MgMn2GaO6 (P1) by r2SCAN+U => stiffness matrix element C$_{24}$ 23.6 GPa, stiffness matrix element C$_{25}$ -5.5 GPa, stiffness matrix element C$_{26}$ -0.7 GPa, stiffness matrix element C$_{34}$ 18.5 GPa, stiffness matrix element C$_{35}$ -5.8 GPa, stiffness matrix element C$_{36}$ 2.2 GPa
GaMn$_2$MoN (P4/mmm) by r2SCAN (remark: metallic, and in good metals electrons carry most of the heat) => ratio of bulk to shear moduli (K/G) 1.92, longitudinal sound velocity 6.00 km/s, shear sound velocity 3.33 km/s, average sound velocity 3.71 km/s, Debye temperature T$_D$ 474 K, minimum lattice thermal conductivity 1.3 W/(m·K)
As$_3$In$_4$P (P$\bar{4}$3m) by HSE06 => theoretical band gap 0.7 eV
BaCu$_2$LaO$_5$ (P4/mmm) by r2SCAN => Cu–O nearest-neighbor distance 1.98 Å, La–O nearest-neighbor distance 2.51 Å, Ba–O nearest-neighbor distance 2.78 Å
SnTe$_3$ (Cmcm) by r2SCAN+rVV10 => free-carrier plasma frequency 5.52 eV, Fermi velocity v$_F$ (rms) 7.78 ×10⁵ m/s, ρ·λ 15.4 ×10⁻¹⁶ Ω m², lowest Drude plasma frequency 2.16 eV, max. plasma freq. 6.59 eV, ρ × λ (best axis) 11.5 ×10⁻¹⁶ Ω m²
C$_{42}$H$_{24}$N$_4$ (P$\bar{1}$) by r2SCAN+rVV10 => C–H nearest-neighbor distance 1.08 Å, C–N nearest-neighbor distance 1.16 Å, minimum C–C interatomic distance 1.36 Å
HfMn$_2$Te$_4$ (C2/m) by r2SCAN + spin-orbit coupling => MAE/V 1.61 MJ/m³, MAE 0.95 meV per magnetic atom
Au$_2$CsPSe$_4$ (I222) by HSE06 => theoretical lowest direct bandgap 2.04 eV, theoretical band gap in the presence of spin-orbit coupling 1.94 eV, theoretical lowest direct bandgap including spin-orbit interaction 1.97 eV
GaY$_2$Zn (P4/mmm) by r2SCAN => EFG tensor eigenvalue V$_{zz}$ for Y -0.30 ×10²¹ V/m², Y-site field-gradient asymmetry parameter 0.00, EFG tensor eigenvalue V$_{zz}$ for Zn 2.17 ×10²¹ V/m², Zn-site field-gradient asymmetry parameter 0.00, modulus of the zinc nuclear quadrupole coupling e²Qq/h 6.40 MHz, max. NQR freq. (Zn) 1.92 MHz
MnPa2Se6 (P21/c) by r2SCAN => E$_{form}$ -1.4 eV/atom
La$_4$O$_2$S$_{12}$Ti$_5$ (Amm2) by r2SCAN shifted to the HSE06 gap => theoretical absorption onset relative to the band gap 0.15 eV, optical absorption edge at 10 μm⁻¹ (direct transitions only) 1.49 eV, linear absorption coefficient (direct transitions, 589 nm) 31 per μm, ideal PCE at 0.5 μm absorber thickness (direct transitions only) 27.5 %
Sc$_7$Zr (Pmm2) by r2SCAN => net magnetic moment μ 0.5 Bohr magnetons per atom
oP10-B$_4$Cr by r2SCAN => optical reflectivity R at 450 nm 49 %, optical reflectivity R at 550 nm 43 %, optical reflectivity R at 633 nm 46 %, optical reflectivity R at 650 nm 46 %
La2AuAl6Ge4 (R-3m) by r2SCAN => abs. cross section per particle volume (small sphere in water, 400–700 nm) 11 μm²/μm³, abs. cross section per particle volume (small sphere in water, 700–1350 nm) 5.9 μm²/μm³
BaAu2BiSb (P21/m) by r2SCAN+rVV10 => N(E$_F$) 0.34 per eV per atom
P$_{14}$PbZn (Pnma) by r2SCAN => P 3p PDOS per atom integrated over occupied states 3.4, phosphorus 3p band centre (filled states only, valence band top at zero) -3.92 eV
Te$_2$W (C2/m) by r2SCAN+rVV10 => optical reflectivity R at 450 nm 41 %, optical reflectivity R at 550 nm 38 %, optical reflectivity R at 633 nm 36 %, optical reflectivity R at 650 nm 35 %
IrSn$_8$Sr$_2$ (P4/mmm) by r2SCAN => PDOS(E$_F$) of strontium 4d orbitals per eV per atom of Sr 0.17, PDOS(E$_F$) of iridium 5d orbitals per eV per atom of Ir 0.21, PDOS(E$_F$) of tin 5s orbitals per eV per atom of Sn 0.043, PDOS(E$_F$) of tin 5p orbitals per eV per atom of Sn 0.20
Al$_2$Ni (I4/mcm) by r2SCAN => minimum Ni–Ni interatomic distance 2.42 Å, Ni–Al nearest-neighbor distance 2.47 Å
La$_6$RuZn$_5$ (Immm) by r2SCAN => imaginary part of the dielectric constant due to interband transitions at 3 eV 11, imaginary part of the dielectric constant due to interband transitions at 5 eV 7.0
In$_6$Pd (P4/mmm) by r2SCAN => ρ × λ (worst axis) 11.2 ×10⁻¹⁶ Ω m²
Br$_6$CsLiPb$_2$ (R3) by r2SCAN shifted to the HSE06 gap + spin-orbit coupling => theoretical absorption onset relative to the band gap 0.09 eV, optical absorption edge at 10 μm⁻¹ (direct transitions only) 3.00 eV, linear absorption coefficient (direct transitions, 589 nm) 0.00 per μm, ideal PCE at 0.5 μm absorber thickness (direct transitions only) 13.3 %
Ba$_2$C$_2$F$_3$O$_6$Y (Pbcn) by r2SCAN => EFG tensor eigenvalue V$_{zz}$ for C 2.96 ×10²¹ V/m², C-site field-gradient asymmetry parameter 0.10
CuRh$_2$Sc$_3$ (P4/mmm) by r2SCAN (remark: metallic, and in good metals electrons carry most of the heat) => ratio of bulk to shear moduli (K/G) 2.39, longitudinal sound velocity 5.44 km/s, shear sound velocity 2.82 km/s, average sound velocity 3.16 km/s, Debye temperature T$_D$ 368 K, minimum lattice thermal conductivity 0.94 W/(m·K)